First-principles data

r²SCAN predicts that the (101) surface of La3Co4Si4 (space group Immm) has a surface formation energy of 1.34 J m⁻². r2SCAN+rVV10 predicts that K3BiTe3 (potassium bismuth telluride) (space group No. 198) has a shear modulus of elasticity of 8 GPa and an elastic modulus (E) of 19 GPa. r²SCAN gives cubic PbTiO3 a high-frequency dielectric constant ε∞ (r2SCAN) of 7.59. In experiments on PbTiO3 (P4mm), the electronic permittivity is 7 (300 K). r2SCAN+U gives BaSr2V2O8 (barium strontium vanadium oxide) (space group No. 166) a ΔEf of -3.06 eV atom⁻¹. r2SCAN+D4 predicts that Bi3 Sb1 Te6 (space group No. 11) has a compression modulus of 24 GPa. r²SCAN gives BaPdAs (barium palladium arsenide) (space group No. 187) a shear modulus of elasticity of 27 GPa and an elastic modulus (E) of 70 GPa. HSE predicts that Ni1 P4 Si3 (space group No. 121) has a calculated minimum direct energy gap of 1.00 eV. r²SCAN gives Gd11ScAl20O48 (gadolinium scandium aluminum oxide) (space group No. 22) a shear modulus of elasticity of 108 GPa and an elastic modulus (E) of 272 GPa. r²SCAN gives Ge2 Hf5 Si2 (space group No. 64) a net magnetization of 0.00 μB per atom. HSE gives La17Sc6SbO36 (space group P1) a ΔEf of -3.47 eV atom⁻¹. r2SCAN+U gives BaMnF4 (space group Cmc21) a maximum local moment m_max of 4.20 μ_B, a saturation magnetisation μ_0M_s of 0.00 T and an energy of the lowest non-ferromagnetic order relative to the ferromagnetic state of -15 meV per magnetic atom. Measurements on it find an ordered moment of 4.8 μB (for Mn, neutron diffraction). r²SCAN gives a neutral oxygen monovacancy (V_O) in Sr2LuRuO6 (strontium lutetium ruthenium oxide) (space group No. 14) (oxygen-rich environment) a ΔEf of 4.17 eV. r²SCAN predicts that the (032) surface of V2Mo13 (space group P-1) has a surface formation energy of 3.05 J m⁻². r²SCAN predicts that the (1-12) face of Y4Al4O11 (yttrium aluminum oxide) (space group No. 1) has a surface formation energy of 1.53 J m⁻². GGA-PBEsol gives the Sr-La-Hf-Ir compound SrLa8Hf15Ir16 (space group No. 115) a V/N of 22.1 Å³ per atom. r2SCAN+rVV10 gives the (101) face of As4 Se3 (space group No. 62) a surface formation energy of 0.17 J m⁻². r2SCAN+rVV10 gives the (0001) face of Br4 Ca1 Ge1 (space group No. 166) an EA (semi-local DFT) of 4.33 eV and an ionization potential (semilocal DFT) of 6.76 eV. r²SCAN gives a zinc interstitial (Zn_i) in ScWN3 (scandium tungsten nitride) (space group No. 161) a binding energy of an extra zinc atom to the host lattice of -2.33 eV, an insertion voltage for a single Zn atom of -1.17 V, a relaxation volume of one Zn interstitial of 14.6 Å^3 and a change in total cell magnetisation on addition of one zinc atom of 0.00 μ_B. r²SCAN gives a dilute Be solute in YHfN2 (space group R-3m) a solution energy of Be of 1.17 eV, an enthalpy of solution of Be at saturation of 1.95 eV and a ΔV_rel(Be) of -1.6 Å^3. r²SCAN predicts that Hg12Cd11NiO24 (mercury cadmium nickel oxide) (space group No. 12) has a ΔEf of -0.84 eV atom⁻¹. HSE gives F1 In1 O1 (space group No. 70) a calculated minimum direct energy gap of 3.13 eV, a density ρ of 6.58 g/cm³ and a ΔE vs. competing phases of -9 meV per atom. In the lab, it shows a density of 6.6 g/cm³. HSE predicts that Al1 Sb1 Te1 Zn1 (space group No. 31) has a calculated minimum direct energy gap of 2.22 eV. r²SCAN predicts that C3 La2 N6 (space group No. 167) has a compression modulus of 68 GPa. r2SCAN+rVV10 gives ordered Mg0.2Zn0.8O (space group No. 87) a shear modulus of elasticity of 87 GPa and an elastic modulus (E) of 226 GPa.